Calculated properties

1. tetragonal ZrMg2Sc3 [P4/mmm]: r2SCAN+rVV10 ρ_calc 3.24 g/cm^3, formation energy ΔEcp relative to the most competing phases 7 meV atom⁻¹, atomization energy per atom 3.73 eV atom⁻¹, electronic density of states at the Fermi level N(EF) 0.81 per eV per atom
2. orthorhombic AuTe2I [Pmma]: r2SCAN+rVV10 ρ_calc 7.76 g/cm^3, formation energy ΔEcp relative to the most competing phases -21 meV atom⁻¹, atomization energy per atom 2.69 eV atom⁻¹, electronic density of states at the Fermi level N(EF) 0.08 per eV per atom
3. SnGeO4 [I-4]: DFT-r2SCAN ρ_calc 3.76 g/cm^3, formation energy ΔEcp relative to the most competing phases 260 meV atom⁻¹, atomization energy per atom 4.67 eV atom⁻¹
4. orthorhombic AlZnON [Pmc2_1]: r2SCAN+rVV10 ρ_calc 4.63 g/cm^3, formation energy ΔEcp relative to the most competing phases -3 meV atom⁻¹, atomization energy per atom 5.00 eV atom⁻¹
5. monoclinic trititanium pentoxide [C2/m]: DFT-r2SCAN ρ_calc 4.04 g/cm^3, formation energy ΔEcp relative to the most competing phases 11 meV atom⁻¹, atomization energy per atom 6.75 eV atom⁻¹, electronic density of states at the Fermi level N(EF) 0.30 per eV per atom [experiment: density 4.24 g/cm³ (298 K), cohesive energy 6.5978 eV per atom (monoclinic, 0 K)]
6. tetragonal rubidium tetrafluoroaluminate [P4/mbm]: r2SCAN+rVV10 ρ_calc 3.89 g/cm^3, formation energy ΔEcp relative to the most competing phases -28 meV atom⁻¹, atomization energy per atom 5.04 eV atom⁻¹
7. cubic Ga2Mn6C [Fm-3m]: DFT-r2SCAN ρ_calc 6.80 g/cm^3, formation energy ΔEcp relative to the most competing phases 6 meV atom⁻¹, atomization energy per atom 3.79 eV atom⁻¹, electronic density of states at the Fermi level N(EF) 0.29 per eV per atom
8. tetragonal MoTa2 [I4/mmm]: DFT-r2SCAN ρ_calc 14.81 g/cm^3, formation energy ΔEcp relative to the most competing phases -2 meV atom⁻¹, atomization energy per atom 7.34 eV atom⁻¹, electronic density of states at the Fermi level N(EF) 0.92 per eV per atom
9. Ag2GeS3 [Cmc21]: DFT-r2SCAN ρ_calc 4.76 g/cm^3, formation energy ΔEcp relative to the most competing phases 5 meV atom⁻¹, atomization energy per atom 3.38 eV atom⁻¹ [experiment: density 4.828 g/cm³ (orthorhombic, calculated from lattice parameters, X-ray)]
10. TaMo8 [I4/mmm]: DFT-r2SCAN ρ_calc 11.02 g/cm^3, formation energy ΔEcp relative to the most competing phases 3 meV atom⁻¹, atomization energy per atom 5.95 eV atom⁻¹, electronic density of states at the Fermi level N(EF) 0.44 per eV per atom
11. monoclinic ZnCu2GeTe2S2 [C2]: r2SCAN+rVV10 ρ_calc 5.46 g/cm^3, formation energy ΔEcp relative to the most competing phases 56 meV atom⁻¹, atomization energy per atom 3.50 eV atom⁻¹
12. Mn2CoAl [F-43m]: DFT-r2SCAN ρ_calc 6.54 g/cm^3, formation energy ΔEcp relative to the most competing phases 29 meV atom⁻¹, atomization energy per atom 3.98 eV atom⁻¹, electronic density of states at the Fermi level N(EF) 0.23 per eV per atom
13. GaAlN2 [P3m1]: DFT-r2SCAN ρ_calc 4.75 g/cm^3, formation energy ΔEcp relative to the most competing phases 9 meV atom⁻¹, atomization energy per atom 5.13 eV atom⁻¹
14. tetragonal InMoHf2 [P4/mmm]: DFT-r2SCAN ρ_calc 11.84 g/cm^3, formation energy ΔEcp relative to the most competing phases -67 meV atom⁻¹, atomization energy per atom 5.50 eV atom⁻¹, electronic density of states at the Fermi level N(EF) 0.50 per eV per atom
15. orthorhombic ZnTi4N2 [Cmcm]: DFT-r2SCAN ρ_calc 5.51 g/cm^3, formation energy ΔEcp relative to the most competing phases 16 meV atom⁻¹, atomization energy per atom 5.53 eV atom⁻¹, electronic density of states at the Fermi level N(EF) 0.34 per eV per atom
16. tetragonal Ga2SiSe [I-42d]: r2SCAN+rVV10 ρ_calc 4.47 g/cm^3, formation energy ΔEcp relative to the most competing phases 42 meV atom⁻¹, atomization energy per atom 3.69 eV atom⁻¹
17. Nb2NiAl3 [R-3m]: r2SCAN+rVV10 ρ_calc 6.11 g/cm^3, atomization energy per atom 5.50 eV atom⁻¹, electronic density of states at the Fermi level N(EF) 0.542 per eV per atom
18. cubic IrBiS [P2_13]: r2SCAN+rVV10 ρ_calc 12.30 g/cm^3, formation energy ΔEcp relative to the most competing phases -44 meV atom⁻¹, atomization energy per atom 4.77 eV atom⁻¹ [experiment: density 12.41 g/cm³ (pyrite type, 298 K, ordered, X-ray density)]
19. Ti3Mn [Fm-3m]: r2SCAN+rVV10 ρ_calc 5.05 g/cm^3, formation energy ΔEcp relative to the most competing phases 7 meV atom⁻¹, atomization energy per atom 4.62 eV atom⁻¹, electronic density of states at the Fermi level N(EF) 0.93 per eV per atom
20. monoclinic Ga2SrSb2 [P2/m]: DFT-r2SCAN ρ_calc 5.30 g/cm^3, formation energy ΔEcp relative to the most competing phases -1 meV atom⁻¹, atomization energy per atom 3.11 eV atom⁻¹
21. Ca2BiF [P21/c]: DFT-r2SCAN ρ_calc 4.86 g/cm^3, formation energy ΔEcp relative to the most competing phases 14 meV atom⁻¹, atomization energy per atom 4.08 eV atom⁻¹
22. hexagonal InPd2La [P6_3/mmc]: DFT-r2SCAN ρ_calc 8.76 g/cm^3, formation energy ΔEcp relative to the most competing phases -9 meV atom⁻¹, atomization energy per atom 4.48 eV atom⁻¹, electronic density of states at the Fermi level N(EF) 0.49 per eV per atom
23. alpha-nickel molybdate: r2SCAN+U ρ_calc 4.92 g/cm^3, formation energy ΔEcp relative to the most competing phases -61 meV atom⁻¹
24. Sb16Te3 [R-3m]: r2SCAN+rVV10 ρ_calc 6.55 g/cm^3, formation energy ΔEcp relative to the most competing phases 2 meV atom⁻¹, atomization energy per atom 2.78 eV atom⁻¹, electronic density of states at the Fermi level N(EF) 0.05 per eV per atom